formula, case, theory, remark, result
amorphous HfO2 with 6.7 OH per nm², "reaction O-H* + Hf(NMe2)4 → O-Hf(NMe2)3* + HNMe2 (Hf(NMe2)4 = tetrakis(dimethylamido)hafnium) at a full inhibitor layer of imidazole (bound by imidazole + OH* → C3H3N2* + H2O; 3.3 per nm²), less one molecule per cell,, 1.19 nm² cell", rev-vdW-DF2//r2SCAN+rVV10, not checked against measurements; one patch of a glass that a learned potential made, "ΔE, separated reactants → adsorbed products -1.41 eV; energy of the separated products relative to the separated reactants -0.91 eV"
clean TiN(100) surface, "reaction [C4H10N]* + MoCl5 → Cl* + [C4H10N]MoCl4* at a full inhibitor layer of butylamine (bound by BuNH2 → C4H10N* + ½ H2; 5.6 per nm²), less one molecule per cell,, 1.78 nm² surface unit cell", optB88-vdW//r2SCAN+rVV10, not checked against measurements; in the adsorbed product the ligand only bridges to the surface, "ΔE, separated reactants → adsorbed products -2.56 eV"
"hydroxylated rutile SnO2(110), with 4.7 terminal OH and 4.7 bridging OH per nm²", "reaction Ru(tmm)(CO)3 → Ru(tmm)(CO)2* + CO (Ru(tmm)(CO)3 = tricarbonyl(trimethylenemethane)ruthenium) at a full inhibitor layer of (dimethylamino)trimethylsilane (bound by SiMe3(NMe2) + H* → SiC3H9* + C2H7N; 2.3 per nm²), less one molecule per cell,, 1.29 nm² surface unit cell", HSE06-D3(BJ)//r2SCAN+rVV10, not checked against measurements; sensitive to the slab's thickness, "ΔE, separated reactants → adsorbed products 0.68 eV; energy of the separated products relative to the separated reactants 0.79 eV"
Mo(110) (clean surface), "reaction [C4H9O3P]H* + MoF6 → [C4H9O3P]MoF5* + HF at a full inhibitor layer of butylphosphonic acid (bound by BuPO3H2 → PC4H10O3* + ½ H2; 5.9 per nm²), 1.54 nm² surface unit cell", optB88-vdW//r2SCAN+rVV10, "not checked against measurements; from a constrained structure, not a true saddle; its electronic state is in doubt", TS energy relative to separated reactants 3.32 eV
bare W(110), "reaction C11H26NSi* + H2O → C11H27NOSi + H* at a full inhibitor layer of (dimethylamino)dimethyl(octyl)silane (bound by SiMe2(nOct)(NMe2) → SiC11H26N* + CH3*; 1.3 per nm²), 1.48 nm² cell, gas at 10 Pa", transition-state theory on optB88-vdW//r2SCAN+rVV10, r2SCAN+rVV10 missed its lab check on layers' densities and losses; crowded by its periodic images; the reference surface relaxed to a lower form, log10 of the reverse rate constant in s⁻¹ at 250 °C -7.8; log10 of the reactive sticking coefficient at 250 °C -14.0
Ru(0001) (clean surface), "bis(cyclopentadienyl)dimethylhafnium adsorbed on a full inhibitor layer of (dimethylamino)trimethylsilane (bound by SiMe3(NMe2) → SiC5H14N* + ½ H2; 1.9 per nm²), 1.57 nm² surface unit cell", rev-vdW-DF2//r2SCAN+rVV10, not checked against measurements, "energy of molecular adsorption, with negative values meaning bound -0.53 eV"
distorted bare cubic TaN(100) surface, "reaction MoCl5 → MoCl4* + Cl* at a full inhibitor layer of butylphosphonic acid (bound by BuPO3H2 → PC4H10O3* + ½ H2; 5.2 per nm²), less one molecule per cell,, 1.54 nm² surface unit cell, gas-phase pressure of 10 Pa", transition-state theory on rev-vdW-DF2//r2SCAN+rVV10, "not checked against measurements; each molecule is taken to wait as the bound ion; from a constrained structure, not a true saddle; its electronic state is in doubt; the adsorbed precursor is ionized, so this holds only at about one per cell; the ideal slab's distortion is peculiar to this cell; the reference layer relaxed to a lower form; the top may be a constrained point on the way into the layer; with estimated vibrations", "log10 of the one-way (forward) rate per site in s⁻¹ at 400 °C, with no reverse reaction 0.0"
"bare (010) surface plane of NiSi (Pnma indexing, shortest cell edge along b)", "reaction MoCl5 → MoCl4* + Cl* at a full inhibitor layer of butanethiol (bound by BuSH → C4H9S* + H*; 4.4 per nm²), less one molecule per cell,, 1.13 nm² surface unit cell, gas-phase pressure of 10 Pa", transition-state theory on r2SCAN+rVV10, "not checked against measurements; an unconfirmed saddle; the product can fall back, so it assumes a further step that takes 1 s; the reference layer relaxed to a lower form; the slab has a lower form; with estimated vibrations", "log10 of the site-normalized net reaction rate in s⁻¹ at 250 °C, with competing channels neglected -1.1; log10 of the site-normalized net reaction rate in s⁻¹ at 400 °C, with competing channels neglected -0.9; log10 of the site-normalized net reaction rate in s⁻¹ at 550 °C, with competing channels neglected -2.1"